Calculated properties

Calculations on BeAl2SiO6 [P4_2/nmc] with r2SCAN yield a D_calc of 3.66 g/cm3, an E_hull (compound itself excluded from the hull) of 21 meV atom⁻¹ and a cohesive energy (E_coh) of 6.42 eV/atom.
Calculations on Bi2Hg3O6 [R-3c] with r2SCAN+rVV10 yield a D_calc of 8.20 g/cm3, an E_hull (compound itself excluded from the hull) of 117 meV atom⁻¹ and a cohesive energy (E_coh) of 2.96 eV/atom.